First-principles data

Task: estimate the transition-state theory on optB88-vdW//r²SCAN+rVV10 (no better than guessing on published processes) result for the initial uptake of tricarbonyl(trimethylenemethane)ruthenium with no inhibitor on Si0.5Ge0.5(100)-(2×1), with one H on each dimer atom versus amorphous SiO2 with 4.1 OH per nm² (precursor at 10 Pa) (remark: r2SCAN+rVV10 missed its lab check on sticking probabilities; first steps on ideal surfaces, not a film's selectivity; one patch of a glass that a learned potential made; the limits are for a further step that takes 1 s or no time; the reference surface relaxed to a lower form; the slab has a lower form; this approach missed its lab check on selectivity; uptake on H-terminated SiGe is rough).
Answer: low end of the range for log10 of the rate of uptake on H-capped SiGe normalised to that on SiO2 at 250 °C -9.1, low end of the range for log10 of the rate of uptake on H-capped SiGe normalised to that on SiO2 at 350 °C -7.5, upper bound on the base-10 logarithm of the ratio of the uptake rate on hydrogen-passivated SiGe to that on SiO2 at 250 °C -6.9 and upper bound on the base-10 logarithm of the ratio of the uptake rate on hydrogen-passivated SiGe to that on SiO2 at 350 °C -3.6